{"compound": "gas-phase dissociation InMe2(O2CH) → InMe(O2CH) + CH3", "method": "r²SCAN-D4//ωB97X-D3(BJ)", "remark": "not checked against measurements", "0 K bond dissociation energy [eV]": 2.49}
{"compound": "gas-phase dissociation dmae → (CH3)2NCH2CHO + H", "system": "parent molecule: 2-dimethylaminoethoxyl radical", "method": "PBE0-D3(BJ)//ωB97X-D3(BJ)", "remark": "not checked against measurements", "0 K bond dissociation energy [eV]": 0.95}
{"compound": "gas-phase dissociation TaMeCl3 → TaCl3 + CH3", "method": "B2GP-PLYP-D3(BJ)//ωB97X-D3(BJ)", "remark": "not checked against measurements; a ground state's spin is unsure", "0 K bond dissociation energy [eV]": 2.84}
{"compound": "gas-phase dissociation WPhF5 → WF5 + Ph", "method": "r²SCAN-D4//ωB97X-D3(BJ)", "remark": "not checked against measurements", "0 K bond dissociation energy [eV]": 2.64}
{"compound": "gas-phase dissociation SnH2(vinyl) → SnH(vinyl) + H", "method": "r²SCAN-D4//ωB97X-D3(BJ)", "remark": "not checked against measurements", "0 K bond dissociation energy [eV]": 2.04}
{"compound": "gas-phase dissociation Hf(NH2)3(NMe2) → Hf(NH2)2(NMe2) + NH2", "method": "ωB97M-V//ωB97X-D3(BJ)", "remark": "not checked against measurements", "0 K bond dissociation energy [eV]": 4.62}
{"compound": "gas-phase dissociation RhCp(CO)(OH2) → RhCp(OH2) + CO", "method": "B2GP-PLYP-D3(BJ)//ωB97X-D3(BJ)", "remark": "not checked against measurements", "0 K bond dissociation energy [eV]": 2.50}
{"compound": "splitting of PdH(g) into atomic palladium and atomic hydrogen", "method": "r²SCAN-D4//ωB97X-D3(BJ)", "remark": "not checked against measurements", "0 K bond dissociation energy [eV]": 2.64}
{"compound": "TiF(OH)3 → TiF(OH)2 + OH (gas phase)", "method": "ωB97M-V//ωB97X-D3(BJ)", "remark": "not checked against measurements", "0 K bond dissociation energy [eV]": 4.37}
{"compound": "vapor-phase N2F4 splitting into two neutral NF2 species", "system": "parent molecule: tetrafluorohydrazine", "method": "CCSD(T)//ωB97X-D3(BJ)", "remark": "not checked against measurements", "0 K bond dissociation energy [eV]": 0.85}
{"compound": "gas-phase dissociation Rh(thd)(CO) → Rh(CO) + thd", "system": "thd: 2,2,6,6-tetramethyl-3,5-heptanedionato", "method": "r²SCAN-D4//ωB97X-D3(BJ)", "remark": "not checked against measurements", "0 K bond dissociation energy [eV]": 3.78}
{"compound": "I atom loss from gaseous CoOI2 to form CoOI", "method": "CCSD(T)//ωB97X-D3(BJ)", "remark": "not checked against measurements; a ground state's spin is unsure", "0 K bond dissociation energy [eV]": 0.54}
{"compound": "IrH(PF3)2 → IrH(PF3) + PF3 (gas phase)", "method": "PBE0-D3(BJ)//ωB97X-D3(BJ)", "remark": "not checked against measurements", "0 K bond dissociation energy [eV]": 2.10}
{"compound": "Br atom loss from gaseous BiBr2 to form BiBr", "method": "B2GP-PLYP-D3(BJ)//ωB97X-D3(BJ)", "remark": "not checked against measurements", "0 K bond dissociation energy [eV]": 2.27}
{"compound": "gas-phase dissociation AuMe2 → AuMe + CH3", "method": "ωB97M-V//ωB97X-D3(BJ)", "remark": "not checked against measurements", "0 K bond dissociation energy [eV]": 1.09}
{"compound": "H atom loss from gaseous InHI2 to form InI2", "method": "B2GP-PLYP-D3(BJ)//ωB97X-D3(BJ)", "remark": "not checked against measurements", "0 K bond dissociation energy [eV]": 2.54}